Formula & Space group & Case & Method & Remark & Surface energy [J/m^2] \\
\hline
Co8Nb5Ti3Li3Si8 & Amm2 & (102)-oriented surface, spin-unpolarized & r²SCAN & may be polar & 2.20 \\
AcSCl & F-43m & (111)-oriented surface & r2SCAN+rVV10 & may be polar & 0.68 \\
Pd2SrAs2 & I4/mmm & (112)-oriented surface & GGA-PBEsol & - & 0.78 \\
BeMgSe2 & Pna21 & (120)-oriented surface & r²SCAN & - & 0.47 \\
LiAlB8 & Pmn21 & (012) surface & r²SCAN & - & 2.13 \\
arsenic monosulfide & Pbcn & (010)-oriented surface & r2SCAN+rVV10 & - & 0.23 \\
Ta2In5La5Sr4O24 & P-1 & (101)-oriented surface & r²SCAN & - & 1.19 \\
SnCr2O6 & P42/mnm & (210)-oriented surface & r²SCAN & - & 1.18 \\
NiTe3 & Pnnm & (011)-oriented surface, spin-unpolarized & r2SCAN+rVV10 & - & 0.40 \\
tin dioxide & P21/c & (21-1)-oriented surface & r2SCAN+rVV10 & - & 1.78 \\
Al2Ni10Y5 & Imm2 & (150)-oriented surface, spin-unpolarized & r²SCAN & - & 1.53 \\
tungsten digermanide & C2/m & (20-1)-oriented surface & r²SCAN & - & 1.04 \\
Ga4CuRh2 & R-3m & (11-20)-oriented surface & r²SCAN & - & 1.17 \\
NiCo2 & Immm & (031)-oriented surface & r²SCAN & - & 2.23 \\
Mg2CaSe3 & P-3m1 & (10-11)-oriented surface & r2SCAN+rVV10 & - & 0.69 \\
Zr2TaSi & P42/n & (100) surface & r²SCAN & - & 1.95 \\